* tetragonal In$_{2}$SbBi (space group P4mm), +2.25% strain along the [100] axis, no transverse cell relaxation: LDA density of states N(E) averaged over approximately E$_{F}$ ± 0.2 eV 0.295 states/eV per atom, mean Fermi speed 6.311 10⁵ m/s